compound & symmetry & system & method & computed E$_{g}$ [eV] & experimental value \\
\hline
PtSnHfS$_{6}$ & P3m1 & fixed HfSnPtSe$_{6}$ cell & LDA & 0.7 & - \\
palladium monosilicide & P6$_{3}$/mmc & 3 GPa & HSE12 & 0.0 & PdSi (B31, Pnma) at ambient pressure: band gap 0 eV (a metal, no gap) \\
Ag$_{2}$CoSc$_{3}$ & Cmmm & under biaxial strain of -1.2% in the (001) plane & r2SCAN & 0.0 & - \\
AlGaCo$_{4}$Ti$_{2}$ & P4/mmm & - & PBEsol & 0.0 & - \\